Computed values

formula	system	theory	remark	Mg incorporation energy from rock salt MgO with monoclinic HfO2 formed [eV per Mg]	doping-induced change in the vacuum level difference (dopant-side surface minus opposite surface) [eV]
vacuum-separated Hf0.5Zr0.5O2 (-111) slab containing 6 cation layers and constructed from the monoclinic structure (space group P21/c)	plane-by-plane Hf–Zr alternation, no passivation, Mg_Hf ×1 and V_O ×1 per 44 Å², dopants in the outermost cation plane	r2SCAN on r2SCAN+rVV10 geometries	not checked against measurements	0.309	-0.25